Calculated properties

## tetragonal As2 Th1 (space group P4/nmm)
DFT (LDA) results
calculated energy band gap: 0.00 eV

## LiBaBS3 (space group P21/c)
r2SCAN+rVV10 results
calculated Kane energy at the minimum direct band gap: 0.00 eV

## orthorhombic Cs2 Pd3 Te4 (space group Fmmm)
r2SCAN+rVV10 results
net magnetization: 0.00 μ_B/atom

## RhReAs2Te2 (space group P21212)
DFT-HSE06 results
calculated minimum vertical gap between the valence and conduction bands: 1.19 eV
calculated band gap including spin-orbit coupling: 0.76 eV

## tetragonal Cl4 Mg5 Na4 Se5 (space group I4/mmm)
DFT-r2SCAN results
formation energy: -1.73 eV atom⁻¹

## cubic Cd1 O6 Ra2 W1 (space group Fm3̄m)
DFT-HSE06 results
calculated energy band gap: 4.65 eV

## orthorhombic K2 Li1 P1 (space group Cmcm)
DFT-HSE06 results
calculated energy band gap: 1.61 eV

## orthorhombic Ba3 Br10 Pb2 (space group Pnma)
r2SCAN+rVV10 results
cell volume per atom: 32.3 Å3/atom

## tetragonal Bi2 O1 S2 (space group P4/nmm)
DD-RSH-CAM with spin-orbit coupling results
calculated DD-RSH-CAM minimum direct gap minus fundamental gap: 0.00 eV

## PrPd2Al3 (space group P6/mmm)
DFT-r2SCAN results
electrical resistivity of a square nanowire 8 nm wide at 300 K (r2SCAN): 26.4 micro-ohm cm

## hexagonal Rh6 Si4 Y1 (space group P6̄m2)
DFT-r2SCAN results
cell volume per atom: 14.4 Å3/atom

## tetragonal Cu3 Pd1 Ta1 Te4 (space group P4̄2m)
DFT-r2SCAN results
mass per unit volume: 7.50 g/cc
energy relative to competing phases: 137 meV/atom
E_coh per atom: 3.84 eV atom⁻¹